First-principles data

## MgCuAl (Imma), pressurized to 5 GPa
r2SCAN meta-GGA results
remark: without LO-TO splitting
highest-frequency Γ mode without LO–TO splitting: 481 1/cm

## MgSn2S3 (P-3m1)
PET-MAD-S 1.6 (machine-learned potential) results
remark: without LO-TO splitting
highest-frequency Γ mode without LO–TO splitting: 273 1/cm

## AsB3O6 (C2)
GGA-PBEsol results
remark: without LO-TO splitting
highest-frequency Γ mode without LO–TO splitting: 1468 1/cm

## MgZnSn₂As₄ (Pc)
PET-OMat-S (machine-learned potential) results
remark: without LO-TO splitting
highest-frequency Γ mode without LO–TO splitting: 283 1/cm

## Sc₂HfAu (P4/mmm)
DFT-LDA results
remark: without LO-TO splitting
highest-frequency Γ mode without LO–TO splitting: 233 1/cm

## ReRh₂ (Cmcm), ε_biax = +2% in the (010) plane, all other strains zero
SevenNet-0 (machine-learned potential) results
remark: without LO-TO splitting
highest-frequency Γ mode without LO–TO splitting: 173 1/cm

## BaPb₂Br₅Cl (Cm)
r2SCAN meta-GGA results
remark: without LO-TO splitting
highest-frequency Γ mode without LO–TO splitting: 163 1/cm

## Eu2FeH6 (Fm-3m), +0.5% biaxial strain in the (001) plane
N12 results
remark: without LO-TO splitting
highest-frequency Γ mode without LO–TO splitting: 1570 1/cm

## MnCuGa (P6₃/mmc), +1.6% equibiaxial strain in (11-20)
SevenNet-l3i5 (machine-learned potential) results
remark: without LO-TO splitting
highest-frequency Γ mode without LO–TO splitting: 233 1/cm

## CoTeI (Pmmn)
r2SCAN+rVV10 results
remark: without LO-TO splitting
highest-frequency Γ mode without LO–TO splitting: 258 1/cm

## GeSeTe (C2/m)
rVV10 results
remark: without LO-TO splitting
highest-frequency Γ mode without LO–TO splitting: 205 1/cm

## ordered RbCl₀.₂₅Br₀.₇₅ (Pm-3m), under uniaxial strain of -1.2% in the [110] direction
BEEF-vdW results
remark: without LO-TO splitting
highest-frequency Γ mode without LO–TO splitting: 96 1/cm

## TiAuB (Cmcm)
HSE06 hybrid DFT results
remark: without LO-TO splitting
highest-frequency Γ mode without LO–TO splitting: 846 1/cm

## Ta₂AgAl (I4/mmm)
DFT-LDA results
remark: without LO-TO splitting
highest-frequency Γ mode without LO–TO splitting: 300 1/cm

## ordered Ge₀.₂Si₀.₈C (I-4)
PET-OMAD-S (machine-learned potential) results
remark: without LO-TO splitting
highest-frequency Γ mode without LO–TO splitting: 837 1/cm

## FrBrCl (C2/m), at 2 GPa
GGA-PBEsol results
remark: without LO-TO splitting
highest-frequency Γ mode without LO–TO splitting: 256 1/cm

## Zn₂GaNO₂ (Cmc2₁)
PBE0 results
remark: without LO-TO splitting
highest-frequency Γ mode without LO–TO splitting: 731 1/cm

## Mg₅ZnTe₆ (P-31m)
r2SCAN meta-GGA results
remark: without LO-TO splitting
highest-frequency Γ mode without LO–TO splitting: 292 1/cm

## YZnP (P-6m2)
HSE06 hybrid DFT results
remark: without LO-TO splitting
highest-frequency Γ mode without LO–TO splitting: 334 1/cm

## Ba₂AlBiO₆ (Fm-3m)
GGA-PBEsol results
remark: without LO-TO splitting
highest-frequency Γ mode without LO–TO splitting: 677 1/cm

## CsKIn₂O₂ (Cm), +3.6% shear, axes [001] and [010]
GGA-PBEsol results
remark: without LO-TO splitting
highest-frequency Γ mode without LO–TO splitting: 378 1/cm

## In₂GaAs₃ (Cmc2₁)
r2SCAN meta-GGA results
remark: without LO-TO splitting
highest-frequency Γ mode without LO–TO splitting: 253 1/cm

## ordered Sn₀.₂₅Ge₀.₁₂₅Si₀.₆₂₅ (P3m1), +1.6% equibiaxial strain in (0001)
r2SCAN meta-GGA results
remark: without LO-TO splitting
highest-frequency Γ mode without LO–TO splitting: 457 1/cm

## TiZrTaSe₆ (P3m1)
r2SCAN+rVV10 results
remark: without LO-TO splitting
highest-frequency Γ mode without LO–TO splitting: 303 1/cm